Formula & System & Method & Remark & Reactive adsorption energy from the gas (negative if exothermic) [eV] \\
\hline
XeF2 adsorbed on α-cristobalite SiO2(101) with 4.9 Si-CH3 per nm² & coverage 0.61 per nm², reacted: split into XeCH3F (with CH3 from the surface, unbound) and F (on Si), 1 Xe-F bond opened & r²SCAN+rVV10 & not checked against measurements; other products may be lower & -2.15 \\
HfCl4 adsorbed on bare Si(100), with buckled dimers (p(2×2)) & coverage 0.85 per nm², reacted: split into HfCl2 (on Si) and 2 × Cl (on Si), 2 Hf-Cl bonds opened & HSE06-D3//r²SCAN+rVV10 & the same calculation in r2SCAN+rVV10 missed its lab check; other products may be lower & -2.68 \\